[scalar-relativistic LDA] isolated neutral K–Pt diatomic system, vs. E_cm, classical scattering on the repulsive part of V(r), lowest state found (remark: not checked against measurements): momentum transfer cross-section σ_mt at a collision energy of 100 eV = 4.17 Å², momentum transfer cross-section σ_mt at a collision energy of 300 eV = 2.67 Å², momentum transfer cross-section σ_mt at a collision energy of 1000 eV = 1.49 Å², momentum transfer cross-section σ_mt at a collision energy of 3000 eV = 0.780 Å²
[ωB97M-V//ωB97X-D3(BJ)] reactant complex of the gas-phase oxidative addition Rh(EtCp) + HCl → RhH(EtCp)Cl, total spin 1 (remark: not checked against measurements): 298 K enthalpy referenced to the isolated reactants = -46.7 kJ mol⁻¹
[r2SCAN+rVV10] an α-In2Se3-type monolayer of Ga2S3, relaxed from a polar start, fourfold metal below and sixfold above: in-plane lattice constant = 3.593 Å
[r2SCAN meta-GGA] amorphous In-Zn-O with In:Zn = 1:2, Zn atom (bonded to 4 O at 1.90 to 2.06 Å), pristine, quenched model 1 (remark: such values missed their lab check; a learned potential made the glass; the sign means little, as η is near 1): zinc-67 quadrupolar coupling C_Q = 19.7 MHz, quadrupole asymmetry parameter η = 1
[ωB97X-D3(BJ)] gas-phase reaction Ru(C6H6)(chd) + Si(O)(OSiH3)3 → Ru(cyclo[CH2CHCHCHCHCH])(C6H6) + Si(OH)(OSiH3)3, second reactant: a molecular model of a non-bridging oxygen, which is an Si-O radical; surface modeled: silica; chd: 1,3-cyclohexadiene: Hirshfeld charge of Ru in the first product = 0.29 e, new O–H bond length in the second product = 0.96 Å, O-H Mayer BO (bond formed, product 2) = 0.93, reaction-site O charge in product 2 (Hirshfeld partitioning) = -0.31 e
[ωB97M-V//ωB97X-D3(BJ)] gaseous InH(OiPr)⁺, cation of: hydrido(isopropoxo)indium: multiplicity of the electronic ground state = 1
[RPBE//r2SCAN+rVV10] α-cristobalite SiO2(101) terminated by 4.9 non-geminal single silanol groups per nm², reaction O-H* + SiMe2(NMe2)2 → O-SiMe2(NMe2)* + HNMe2 (first ligand exchange), 1.63 nm² supercell (remark: not checked against measurements; includes a rearrangement after desorption; the by-product is still bonded): product desorption energy = -1.50 eV
[transition-state theory on CCSD(T)//PBE0-D3(BJ)] gas-phase reaction Rh(hfac)(chd) + H2 → RhH(chd) + Hhfac, chd: 1,3-cyclohexadiene, hfac: hexafluoroacetylacetonato (remark: not checked against measurements; the saddle lies below the separated products; oxidative addition wasn't searched): base-10 logarithm of the per-molecule reaction rate in s⁻¹ at 200 °C and p(co-reactant) = 100 Pa = -12.0, base-10 logarithm of the per-molecule reaction rate in s⁻¹ at 300 °C and p(co-reactant) = 100 Pa = -8.0, base-10 logarithm of the per-molecule reaction rate in s⁻¹ at 400 °C and p(co-reactant) = 100 Pa = -5.2
[PBE0-D3(BJ)/SMD//B3LYP-D4 with 12 explicit outer waters] [Ga(H2PO4)(H2O)5]²⁺ + H2PO4⁻ = [Ga(H2PO4)2(H2O)4]⁺ + H2O (aqueous), ligand, in any protonation state: phosphate (remark: the same calculation in ωB97M-V/SMD missed its lab check; the method's mean absolute error on like measurements is 2.2 log units): log10 of the stability constant at 25 °C = -0.6
[r2SCAN+rVV10//rev-vdW-DF2] surface reaction cyclo[C(C(CH2)2)CH(O)CHC(CH)CHCH](a) → cyclo[C(C(CH2)2)CH(O)CHC(C)CHCH](a) + H(a) on the Ru(0001) facet (remark: the same calculation in rev-vdW-DF2 missed its lab check): activation energy from the adsorbed reactant = 0.33 eV
[r2SCAN+rVV10] six-coordinate site of α-AlF3(01-12), ligand transfer F* + SiCl4 → Cl* + SiFCl3, which hands Cl to a top Al atom (originally bonded to 6 F), 1.92 nm² supercell: d(Cl–Al) of the new bond in the product = 2.14 Å
[rev-vdW-DF2] reaction MoO2(acac)2* + O* → MoO2(acac)* + CH3C(O)2CHC(CH3)O* on Mo(111), acac: acetylacetonate (remark: this method puts whole depositions too far uphill): reaction energy relative to isolated adsorbed species, without coadsorbate interactions = -0.64 eV
[PBEsol ΔSCF on r2SCAN+rVV10 geometries] TiN(111), with a full layer of F in the places of the next N, surface Ti atom (bonded to 6 N; 3.6 Å below the surface's top heavy atom; one of 12 alike) (remark: its lab check passed, but had no case like this; an idealized termination; its calibration, in a metal, may not carry over): binding energy E_b of the titanium 2p3/2 level with respect to the Fermi energy after calibration to one experimental line = 454.72 eV
[r2SCAN+rVV10 on rev-vdW-DF2 geometries] bare Co(0001), ordered monolayer of the phosphonic acid C11H25O3P (R-PO(OH)2 → RPO3H* + ½ H2, R = undecyl), 4.76 molecules per nm², 1 per cell (remark: not checked against measurements): average reaction energy per adsorbate (uncoated surface and gas as reference, negative = favourable) = -2.70 eV, bare-surface work function Φ_0 = 5.12 eV
[r2SCAN+rVV10] single NbOCl2 sheet adopting the NbOI2 crystal structure, with +2% biaxial strain applied, after relaxing an initially polar structure (remark: not checked against measurements): 2D stress along the metal-oxygen chain axis (positive if tensile) = 2.08 N/m, 2D stress along the halogen-bridged axis (positive if tensile) = 1.53 N/m
[r2SCAN meta-GGA] near-interfacial V_O defect containing 2 added H atoms, a-Al2O3 on a-InGaZn4O7, z = 0.7 Å into amorphous Al2O3, with z = 0 at interface 1 (remark: one site in one model; the passivant doesn't stay bonded at the defect; this method missed its lab check): O–H bond length in charge state +4 = 0.979 Å, oxygen–hydrogen harmonic stretching wavenumber, charge state +4 = 3504 1/cm, anharmonically corrected O-H stretching frequency, q = +4 = 3282 1/cm, harmonic O-D stretch wavenumber at charge state +4 = 2551 1/cm, anharmonic O–D stretching-mode wavenumber (q = +4) = 2433 1/cm